Computed values

Task: estimate the r²SCAN with HSE06 band edges result for a N<sub>O</sub> center in Dy<sub>2</sub>O<sub>3</sub> (dysprosium(III) oxide) [Ia-3, #206] (with chemical potentials relative to the elements of 0 eV for N and 0 eV for O) (remark: the guest's 4f shell is frozen; not checked against measurements).
Answer: formation energy in the +3 charge state with the Fermi level at the valence band maximum 1.33 eV, formation energy in the +2 charge state with the Fermi level at the valence band maximum 2.46 eV, formation energy in the +1 charge state with the Fermi level at the valence band maximum 4.21 eV, formation energy in the 0 charge state with the Fermi level at the valence band maximum 5.66 eV, formation energy in the -1 charge state with the Fermi level at the valence band maximum 8.11 eV and defect formation energy at mid-gap 5.38 eV

Q: What does ωB97M-V//r²SCAN+rVV10 give for the reaction Hf(CH3)4* → Hf vacancy + Hf(CH3)4(g) at a top Hf atom (originally bonded to 5 F and 1 O) on am-HfO<sub>2</sub> with 6.7 F per nm² of surface (1.19 nm² cell) (remark: not checked against measurements; a state may be metastable; one patch of a glass that a learned potential made; the surface is metastable, as it has a lower form)?
A: The desorption energy of the volatile etch product is 3.15 eV.

Q: What does HSE06 give for a nearest-neighbor Al<sub>Si</sub>–v<sub>Si</sub> pair in diamond cubic silicon (net spin 2 μB at charge -1 and 1 μB at charge -2) (remark: the spin is unsure; it has rearranged away from the named sites; such values missed their lab check)?
A: The reorganisation energy λ for q = -1, starting at the q = -2 equilibrium geometry is 0.06 eV, the HR factor, q = -1, starting at the q = -2 geometry is 4.8, the accepting-mode phonon energy ħΩ for charge state -1, along the -1/-2 configuration coordinate is 13 meV, the reorganisation energy λ for q = -2, starting at the q = -1 equilibrium geometry is 0.12 eV, the HR factor, q = -2, starting at the q = -1 geometry is 6.1 and the accepting-mode phonon energy ħΩ for charge state -2, along the -1/-2 configuration coordinate is 20 meV.

Q: What does ωB97M-V/C-PCM//B3LYP-D4 give for the aqueous cleavage of the Ge-Ge bond of Ge(GeH3)2(OH)-GeH3 (a cluster model of germanium) by HF (3 further explicit waters, etchant at 1 mol/L, direct path with no adduct) (remark: this method missed its lab check; the change with temperature is unreliable; ωB97M-V's barriers for Ge and SiGe are far above those from measured etch rates)?
A: The per-bond log10 TST rate (rate in s⁻¹) for 1 M etchant at T = 80 °C is -11.2.